Computed values

Pr$_2$Co$_2$Al (C2/c), (110) face
functional: DFT-r2SCAN
surface energy per unit area: 1.05 J m-2

Cu$_{21}$OTe$_{16}$ (Pm)
functional: DFT-r2SCAN
modulus of elasticity in shear: 20 GPa
Young's modulus (Y): 52 GPa

Ca$_6$Sn$_2$NH (Fm$\bar{3}$m), temperature: 300
functional: DFT-r2SCAN
maximum directional lattice thermal conductivity at 300 K from the Boltzmann transport equation with r2SCAN: 3.79 W m-1 K-1
isotopically pure average lattice thermal conductivity at 300 K (r2SCAN, BTE): 3.86 W m-1 K-1
4ph scattering rate Γ$_{4ph}$ normalised by the total rate for heat-carrying modes at 300 K (BTE with r2SCAN force constants): 14.6 %
κ-weighted median phonon MFP (r2SCAN, BTE, 300 K): 28.1 nm
a-axis lattice thermal conductivity at 300 K (r2SCAN, phonon BTE): 3.79 W m-1 K-1
κ$_{lat}$,b (300 K, BTE, r2SCAN): 3.79 W m-1 K-1

Na$_2$Al$_4$O$_7$ (P$\bar{1}$)
functional: r²SCAN, of the electrons alone, at long wavelengths
optical anisotropy Δn: 0.012
real part of the refractive index: 1.667

LiC5 (Cmmm), spin-orbit: if heavy
functional: DFT-r2SCAN
logarithmic average phonon frequency ω$_{log}$: 76.3 meV
clean-limit λ$_L$ (r2SCAN, SOC-corrected where applicable): 41 nm
r2SCAN superconducting coherence length in the clean limit, including any spin-orbit correction: 517 nm
r2SCAN pairing gap variation over the Fermi surface, with spin-orbit correction if any: 32 %
λ$_{ep}$⟨(ħω)²⟩ in r²SCAN, including any correction for spin–orbit coupling: 6785 meV²

V$_3$Cr$_3$Al$_2$ (Ia$\bar{3}$d)
functional: DFT-r2SCAN
remark: the magnetic order is undecided
maximum local magnetic moment: 2.14 μ_B
saturation magnetisation μ_0M_s: 0.20 T
abs(P(E$_F$)): 6 %

NiSnO3 (R-3)
functional: r²SCAN+U
mass density: 6.71 g/cm3
ΔE vs. competing phases: 52 meV per atom

Sr$_4$Dy$_2$NiAl$_2$O$_{11}$ (C2/m), spin-unpolarized
functional: DFT-r2SCAN
remark: 4f levels left out
calculated band gap: 2.00 eV